DFT results

With PET-MAD-S 1.6 (machine-learned potential), we obtain for Ga6PAs5 (R3) an incompressibility of 66 GPa.